Calculated properties

- reaction IrCp(CO)2* → Ir(cyclo[CCHCHCHCH])(CO)2* + H* on Ir(211): optB88-vdW//rev-vdW-DF2 (remark: the same calculation in rev-vdW-DF2 missed its lab check; it probably has a faster way to split) E_TS relative to the gas-phase reactant -4.03 eV
- HfNiGa (No. 189), DFT-r2SCAN optimised crystal structure: HSE06 ρλ along the a axis at constant λ 373 ×10⁻¹⁶ Ω m², (ρ₀λ)_c, constant mean free path 8.86 ×10⁻¹⁶ Ω m², ρ_0λ from the directionally averaged conductivity in the constant-mean-free-path approximation 25.4 ×10⁻¹⁶ Ω m²
- aluminum-doped HfO2/SiO2 on (001) silicon, O atom (bonded to 1 Al at 1.80 Å and 2 Hf at 2.10 to 2.13 Å; 2.5 Å into the amorphous HfO2 from the SiO2/HfO2 interface nearest the channel's lower face) in a stack: HSE06 ΔSCF (remark: atoms' shifts narrowly missed their lab check; one small model of the interface; includes this model's interface dipole) O 1s core-level shift relative to the mean binding energy inside the amorphous SiO2 on the channel's top face -0.15 eV
- amorphous HfO2 with 6.7 OH per nm², reaction O-H* + HfCp2Cl2 → O-Hf(C5H5)2Cl* + HCl (HfCp2Cl2 = dichlorobis(cyclopentadienyl)hafnium) at a full inhibitor layer of acetylacetone (enol) (bound by Hacac + OH* → C5H7O2* + H2O; 3.3 per nm²), less one molecule per cell,, 1.19 nm² cell, gas at 10 Pa: transition-state theory on HSE06-D3(BJ)//r2SCAN+rVV10 (remark: not checked against measurements; a higher saddle may lie on the way; a spectator ligand has slipped on or left its metal; from a constrained structure, not a true saddle; one patch of a glass that a learned potential made; the true top may be higher; with estimated vibrations) log10 of the net rate per site in s⁻¹ at 150 °C, ignoring competing reactions -29.9, log10 of the net rate per site in s⁻¹ at 250 °C, ignoring competing reactions -24.3, log10 of the net rate per site in s⁻¹ at 350 °C, ignoring competing reactions -20.4
- adsorbate-free In2O3(111) (bixbyite), reaction In* + 3 CH3SH(g) → In vacancy holding 3 H + In(SCH3)3(g) at a top In atom (originally bonded to 5 O), simulation cell with a 1.78 nm² cross-section parallel to the surface: r2SCAN+rVV10 (remark: this method missed its lab check on which materials etch) overall reaction energy per atom removed -0.44 eV
- 4H-SiC (P63mc), Ni on C's site, 4H polytype, quasi-cubic (k) C site, charge +2, Ni relaxed off the site, like an interstitial beside a vacancy: PBEsol (remark: from a small supercell, whose images affect the defect strongly) distance r(Ni–C) to the nearest C (counting atoms neighbouring Ni or its initial position) 2.10 angstrom, stretching constant k(Ni–C) for the nearest C among atoms neighboring Ni or its starting site 4.5 eV/Å², nickel–carbon separation (2nd–3rd closest C atoms neighbouring Ni or its initial position) 2.12 angstrom, longitudinal force constant between Ni and each of the 2nd to 3rd nearest C atoms neighboring it or its starting site 3.9 eV/Å², nickel–silicon separation (2 closest Si atoms neighbouring Ni or its initial position) 2.13 angstrom, Ni–Si stretching force constant for the 2 nearest Si atoms among the neighbors of Ni and of its initial site 10.3 eV/Å²
- non-crystalline Ga-Zn oxide of metal composition Ga:Zn = 2:1, H atom (neighbours Ga at 1.62 Å (which has 3 O), Ga at 1.75 Å (4 O); nearest O at 2.53 and 2.58 Å) at an O vacancy holding one H (charge 0; as H on metal; the missing O was bonded to 2 Ga and 1 Zn; nearest metals Ga at 1.6 Å, Ga at 1.8 Å, Zn at 2.1 Å, Ga at 3.2 Å and Ga at 3.3 Å): HSE06 on r2SCAN geometries (remark: not checked against measurements; a learned potential made the glass; this form is never the stable one in HSE06) isotropic ¹H HFCC 1.1 MHz, ¹H hyperfine coupling tensor principal component (smallest in magnitude) 0.1 MHz, A_mid(¹H) (hyperfine principal value of intermediate magnitude) 0.5 MHz, A_max(¹H) (hyperfine principal value of largest magnitude) 2.6 MHz
- Al2O3/Al0.25Ga0.75N(0001) interface, O atom (bonded to 2 Al at 1.71 to 1.72 Å with an angle of 137°; 5.1 Å from the defect's centre; 1.5 Å into the amorphous Al2O3 from the interface at the N face (000-1) of Al0.25Ga0.75N) at an O vacancy (charge 0; 1.1 Å into the amorphous Al2O3 from the interface at the N face (000-1) of Al0.25Ga0.75N) in a stack: PBEsol ΔSCF on HSE06 geometries (remark: atoms' shifts narrowly missed their lab check; one small model of the interface; the glass has partly ordered; atoms move off their sites) O 1s core-level shift with respect to the mean binding energy in the interior of a-Al2O3 without the defect -1.23 eV, ΔE_init(O 1s) relative to the mean binding energy inside defect-free a-Al2O3 -1.01 eV, final-state term in ΔE_B(O 1s), taking the interior mean of the defect-free amorphous Al2O3 as zero -0.22 eV
- GaAs (No. 216), ordered alloy with P substituting for 1 of 4 As atoms, charge-neutral Ga4As3P cell with P-43m symmetry, under [111] uniaxial tensile stress, remaining stresses zero: r2SCAN interatomic distance of the most elongated Ga-P neighbor pair at 0% strain in tension 2.389 angstrom, interatomic distance of the most elongated Ga-P neighbor pair at 1% strain in tension 2.404 angstrom, interatomic distance of the most elongated Ga-P neighbor pair at 2.5% strain in tension 2.429 angstrom, interatomic distance of the most elongated Ga-P neighbor pair at 5% strain in tension 2.473 angstrom, interatomic distance of the most elongated Ga-P neighbor pair at 7.5% strain in tension 2.527 angstrom, interatomic distance of the most elongated Ga-P neighbor pair at 10% strain in tension 2.587 angstrom
- phosphosilicate glass with one P to eight Si (modelled as Si32P4O74), reaction P-O + H2O → P-OH + H-O of one molecule with one P-O bond, at one 1.58 Å bond picked for a low transition state and for a low product, with the attacked P bonded to 4 O, and the leaving O to 1 P and 1 Si at an angle of 147° to the bond: transition-state theory on r2SCAN+rVV10 (remark: not checked against measurements; the glass is a bond-switching model; may be several orders of magnitude too high; the highest of 2 saddles; the H passes by way of another atom; a higher saddle may lie on the way; no tunnelling or back reaction) lg k at 25 °C (rate constant k in s⁻¹, reactant molecule already beside the bond) -7.4, log10 per-bond rate (s⁻¹, equilibrated with 1 bar of gas, 25 °C) -7.4
- H interstitial near the amorphous HfO2/amorphous InGaZn4O7 interface, on the a-InGaZn4O7 side, 0.5 Å from interface 2, bonds: 1 O at charge +1, 2 Zn at charge -1: HISS (remark: one site in one model; one charge is only metastable; the glass itself may hold the carrier; its depth differs with its charge; the same calculation in HSE06 missed its lab check) thermodynamic charge-state transition energy (+1/-1) measured from the valence band top of amorphous InGaZn4O7 3.85 eV
- H-terminated Si(100)-(2×1), one H per surface dimer atom, reaction Si-H* + MoO2Cl2 → Si-Cl* + MoHO2Cl at a full inhibitor layer of butylphosphonic acid (bound by BuPO3H2 + H* → PC4H10O3* + H2; 5.1 per nm²), less one molecule per cell,, cell footprint 1.18 nm²: HSE06-D3(BJ)//r2SCAN+rVV10 (remark: not checked against measurements; from a constrained structure, not a true saddle) TS energy relative to separated reactants 0.44 eV, energy barrier with respect to the adsorbed state 1.41 eV, inhibitor-induced shift in transition-state energy (inhibited minus uninhibited surface, each at its best site) 0.13 eV
- ReBr + O⁻ channel of DEA to gaseous ReOBr: CCSD(T)//ωB97X-D3(BJ) (remark: not checked against measurements; some of this molecule's thresholds have a large triples correction; includes a large, rough spin-orbit shift; a ground state's spin is unsure) thermodynamic threshold (T = 0 K) 5.25 eV
- AlN (wurtzite), B content 16.7% of cation sites, σ = 0, monodomain, single SQS configuration, Al40B8N48: HSE06 (remark: not checked against measurements) piezoelectric constant e33 1.29 C/m², piezoelectric constant e31 -0.50 C/m², piezoelectric constant e15 -0.18 C/m², substrate-clamped piezoelectric coefficient (e31,f) -0.88 C/m²
- tetragonal SrTiO3 (I4/mcm), Cu on Ti's site, charge -1, spin 1, about C1 symmetry, nucleus: Ti with 6 O at 1.91 to 2.01 Å, 3.9 Å from the atom with the most spin, mean of 3 alike: DD-PBE0 on HSE06 geometries (remark: some of the distortion may be the host's own) Voronoi spin population of the atom 0.014 electrons
- wurtzite AlN, point defect C_Al, charge state +1, free-carrier scattering neglected, defect concentration 1 × 10²⁰ cm⁻³, directionally averaged: PBEsol (partly with r2SCAN force constants) + T-matrix and Boltzmann transport (remark: the same calculation in r2SCAN missed its lab check on dopants that give free carriers; the defect's scattering is probably a little low) κ_lat at room temperature with boundary scattering (L = 20 nm) 29.4 W/mK, κ_lat at room temperature with boundary scattering (L = 100 nm) 68.4 W/mK, κ_lat at room temperature with boundary scattering (L = 1000 nm) 137 W/mK
- dissociative electron ionisation of an isolated WF5(NCO) molecule into WF4(NCO)⁺, atomic fluorine and 2 outgoing electrons: r2SCAN-D4//ωB97X-D3(BJ) (remark: not checked against measurements) thermodynamic threshold (T = 0 K) 13.30 eV
- clean CoSi2(111) terminated by a Si-Co-Si trilayer, (dimethylamino)trimethylsilane adsorbed, in-plane cell area 1.10 nm², pressure of the gas 10 Pa: transition-state theory on r2SCAN+rVV10 (remark: not checked against measurements) log10 of the fractional coverage of physisorbed or chemisorbed intact molecules in equilibrium with the gas at 250 °C, not counting reactions -5.3
- an isolated pair of neutral Sr and Ag atoms, lowest electronic state found, relative to the separate atoms: scalar-relativistic LDA (remark: not checked against measurements) E_int at R = 0.7 Å 885.4 eV, E_int at R = 0.8 Å 535.3 eV, E_int at R = 0.9 Å 322.7 eV, E_int at R = 1 Å 198.5 eV, E_int at R = 1.1 Å 125.2 eV, E_int at R = 1.2 Å 80.47 eV
- amorphous SiO2 with a surface OH concentration of 4.1 × 10¹⁴ cm⁻², etch step (*O)3SiF + H2(g) → (*O)2SiHF + *OH (H2 breaking the Si-O back bond), Si center, neighbors before reaction F (1.58 Å), O (1.60 Å), O (1.61 Å) and O (1.63 Å), scission of the 1.63 Å bond, 1.45 nm² cell: RPBE//r2SCAN+rVV10 (remark: r2SCAN+rVV10 missed its lab check on barriers; one patch of a glass that a learned potential made; one site of one small amorphous model; the reference surface relaxed to a lower form; the surface is metastable, as it has a lower form) reaction barrier measured from the adsorbed initial state 2.43 eV, barrier height relative to the separated reactants 2.44 eV, backward activation energy E_a,b 2.49 eV
- Cu2O(100) surface bearing 5.6 bridging OH groups per nm², representing the native oxide of copper, reaction O-H* + Mo(NMe2)4 → O-Mo(NMe2)3* + HNMe2 (Mo(NMe2)4 = tetrakis(dimethylamido)molybdenum), cell footprint 1.43 nm²: HSE06-D3(BJ)//r2SCAN+rVV10 (remark: r2SCAN+rVV10 missed its lab check on barriers) energy barrier with respect to the adsorbed state 0.53 eV, TS energy relative to separated reactants -0.72 eV
- clean monoclinic WO3(001), ordered monolayer of the phosphonic acid C2H7O3P (R-PO(OH)2 → RPO3H* + H*, R = ethyl, H* on a surface anion): optB88-vdW on rev-vdW-DF2 geometries (remark: not checked against measurements; a small difference, which magnifies errors; at one density or more, protons moved, so the layer isn't quite the equation's product) ΔE per added molecule (1.84 → 3.69 molecules/nm², ΔE < 0 favorable) -2.3 eV
- SrRuO3/t-PbTiO3 (P4mm)/SrRuO3 (001) junction with SrO-terminated electrodes at zero bias (short circuit), 17 cation planes thick, ending in TiO2, cubic perovskite SrRuO3 strained to fit the film, abrupt single-domain model, with Hf in place of all the outermost cations at its top interface: spin-polarized r2SCAN+rVV10 on geometries relaxed without spin (remark: not checked against measurements) ΔE (P_up state minus P_down state) 0.42 J/m^2
- loss of one H atom from adsorbed MoO2(C2H5)Cl to the Mo(110) surface, leaving MoO2(C2H4)Cl* and H*: optB88-vdW//rev-vdW-DF2 (remark: this method puts whole depositions too far uphill) reaction energy E_rxn, non-interacting separate adsorbates -0.60 eV